DFT results

orthorhombic SrYAgSe3 [Cmcm, no. 63], P incorporated on the Se sublattice (5-fold site), 1 of 18 replaced; PET-MAD-S 1.6 (machine-learned potential); substitution energy: 2.0 eV
trigonal Zr2Ni12Si7 [P-3, no. 147], Cu incorporated on the Si sublattice (6-fold site), 1 of 14 replaced; DFT-PBEsol; substitution energy: 1.9 eV
tetragonal zinc selenide [P4_2/mnm, no. 136], Sb incorporated on the Se sublattice, 1 of 16 replaced; PET-OMAD-S (machine-learned potential); substitution energy: 2.3 eV
MoAl5 [R-3c], Bi substituting for Mo, 1 in 8; hybrid DFT (HSE06); substitution energy: 5.5 eV
cubic Sr2TiRuO6 [Fm-3m, no. 225], K incorporated on the Sr sublattice, 1 of 8 replaced; PET-OMat-S (machine-learned potential); substitution energy: 2.9 eV
monoclinic Hf2ZrTiSe8 [C2/m, no. 12], In incorporated on the Hf sublattice, 1 of 8 replaced; r²SCAN+D3(BJ); substitution energy: 3.7 eV
FeSi-type RuGe, Ir incorporated on the Ru sublattice, 1 of 16 replaced; DFT (r2SCAN); substitution energy: 0.3 eV
monoclinic Ti3NiGe2Si2 [Pm, no. 6], Ag incorporated on the Ni sublattice, 1 of 4 replaced; OFR2 (remark: doubtful: it includes the strain energy of another functional's geometry); substitution energy: 1.4 eV
chalcopyrite copper gallium diselenide, Bi incorporated on the Se sublattice, 1 of 16 replaced; DFT-PBEsol; substitution energy: 1.9 eV
trigonal W2SSeTe2 [P3m1, no. 156], As incorporated on the S sublattice, 1 of 4 replaced; rev-vdW-DF2; substitution energy: 1.6 eV
rhombohedral La5Y3Sb8 [R-3m, no. 166], Hf incorporated on the Y sublattice, 1 of 6 replaced; DFT-PBEsol; substitution energy: 1.4 eV
Ba4Zr3O10 [I4/mmm], Br substituting for O (site 3 of 4), 1 in 20; DFT (r2SCAN) (remark: doubtful); substitution energy: 4.3 eV
tetragonal PdNiGa [P4/nmm, no. 129], Ag incorporated on the Pd sublattice, 1 of 8 replaced; DFT (r2SCAN); substitution energy: 0.8 eV
cubic Ti6PdAu [Pm-3, no. 200], Cu incorporated on the Pd sublattice, 1 of 4 replaced; hybrid DFT (HSE06); substitution energy: 1.5 eV
monoclinic Ti5Sn2 [C2/m, no. 12], Nb incorporated on the Ti sublattice (site 1 of 3), 1 of 20 replaced; hybrid DFT (HSE06); substitution energy: 0.3 eV
Hf5Zr2N2 [C2/m], B substituting for N, 1 in 8; MACE-MPA-0 (machine-learned potential); substitution energy: 2.9 eV
Ti3AuC [Pm-3m], B substituting for C, 1 in 8; r²SCAN+rVV10; substitution energy: 1.6 eV
orthorhombic W2MoAl [Ama2, no. 40], Fe incorporated on the Mo sublattice, 1 of 8 replaced; hybrid DFT (HSE06); substitution energy: 2.6 eV
tetragonal HfTi3Nb2N6 [P4/mmm, no. 123], Zr incorporated on the Hf sublattice, 1 of 4 replaced; DFT (r2SCAN) (remark: doubtful); substitution energy: 0.0 eV
orthorhombic Cd2GeAs4 [Pnma, no. 62], Mn incorporated on the Cd sublattice, 1 of 8 replaced; optB88-vdW (remark: doubtful: it includes the strain energy of another functional's geometry); substitution energy: 0.6 eV
orthorhombic silver(III) oxide [Fdd2, no. 43], Bi incorporated on the Ag sublattice, 1 of 12 replaced; DFT-PBEsol; substitution energy: -2.5 eV
Rb2SrCdAs2 [P-4m2], In substituting for Cd, 1 in 4; r²SCAN+D3(BJ); substitution energy: 0.4 eV
chalcopyrite cadmium germanium phosphide, Fe incorporated on the Cd sublattice, 1 of 8 replaced; DFT (r2SCAN); substitution energy: 0.7 eV
cubic NH4At [P-43m, no. 215], As incorporated on the N sublattice, 1 of 8 replaced; r²SCAN+rVV10; substitution energy: 3.1 eV
stannite Cu2HgSiTe4 [I-42m], Pt substituting for Cu, 1 in 8; GAM; substitution energy: 0.4 eV
tetragonal ScCuGa2 [P4/mmm, no. 123], Lu incorporated on the Sc sublattice, 1 of 8 replaced; BEEF-vdW (remark: doubtful: it includes the strain energy of another functional's geometry); substitution energy: 0.3 eV
orthorhombic CaLaCuSSe2 [Cmcm, no. 63], Bi incorporated on the Ca sublattice, 1 of 6 replaced; r²SCAN+D3(BJ); substitution energy: 5.1 eV
rhombohedral Sn2BiTaO6 [R3, no. 146], Sb incorporated on the Sn sublattice (site 2 of 2), 1 of 8 replaced; r²SCAN+rVV10 (remark: doubtful); substitution energy: 1.9 eV
hexagonal Ta3ZnC2 [P6_3/mmc, no. 194], B incorporated on the C sublattice, 1 of 16 replaced; r²SCAN+SOC; substitution energy: 0.1 eV
monoclinic Co5Al6 [C2/m, no. 12], Cd incorporated on the Al sublattice (12-fold site), 1 of 18 replaced; SevenNet-0 (machine-learned potential); substitution energy: 2.0 eV
WCl4 [C2/m], Te substituting for Cl (site 1 of 3), 1 in 24; MACE-MPA-0 (machine-learned potential) (remark: doubtful: it includes the strain energy of another functional's geometry); substitution energy: 1.1 eV
rhombohedral MnCo2Al4 [R-3m, no. 166], Hf incorporated on the Mn sublattice, 1 of 6 replaced; PET-OMat-S (machine-learned potential); substitution energy: 0.6 eV